Computed values

- PdPtSi2 in #9, +2% biaxial strain in the (010) plane: GGA-PBE d_max from Si to its first coordination shell 2.959 Å, ε⊥ (normal to the (010) plane) -1.839 %
- Sn4GeSi3 in Pm, -3% uniaxial strain along [010]: GGA-PBE d_max from Si to its first coordination shell 2.744 Å, average strain perpendicular to the loading direction 0.834 %
- SnSiO4 in Pmn21, -1.2% biaxial strain in the (001) plane: GGA-PBE d_max from Si to its first coordination shell 1.904 Å, ε⊥ (normal to the (001) plane) 1.299 %
- Ge5Si in #44, -3% uniaxial strain along [100]: GGA-PBEsol d_max from Si to its first coordination shell 2.404 Å, average strain perpendicular to the loading direction 0.629 %
- NiPdSi2 in #31, +1% uniaxial strain along [001]: LDA d_max from Si to its first coordination shell 2.683 Å, average strain perpendicular to the loading direction -0.355 %
- PdTi2TaSi4 in #47, at 10 GPa: GGA-PBEsol d_max from Si to its first coordination shell 2.791 Å, ΔV/V -5.677 %
- orthorhombic tridymite (SiO2) in #20, -1.6% biaxial strain in the (100) plane: GGA-PBEsol d_max from Si to its first coordination shell 1.623 Å, ε⊥ (normal to the (100) plane) -0.825 %
- Ni2CoRuSi8 in #65, +2.25% biaxial strain in the (001) plane: GGA-PBE d_max from Si to its first coordination shell 3.073 Å, ε⊥ (normal to the (001) plane) -2.288 %